vacuum-separated ZrO2 (100) slab containing 6 cation planes and constructed from the non-centrosymmetric orthorhombic structure (space group Pca2_1), polar axis c, 1×2 cell, bare, doped with 1 Ba for Zr and 1 O vacancy per 51 Å² cell, dopants in the second cation layer by LDA on r2SCAN+rVV10 geometries (remark: the same calculation in r2SCAN+rVV10 missed its lab check; includes a lasting rearrangement of the host) => segregation energy of Ba from the film's middle, negative if favorable -0.855 eV per Ba
a free-standing (101) film of 6 cation layers cut from tetragonal (P42/nmc) HfO2, indexed on a 3.6 × 3.6 × 5.2 Å cell, bare, doped with 1 Ba for Hf and 1 O vacancy per 45 Å² cell, dopants in the second cation layer by r2SCAN on r2SCAN+rVV10 geometries (remark: the same calculation in r2SCAN+rVV10 missed its lab check; the doped film is only metastable; includes the doped film's leaving its phase with the dopants in the middle) => segregation energy of Ba from the film's middle, negative if favorable 0.190 eV per Ba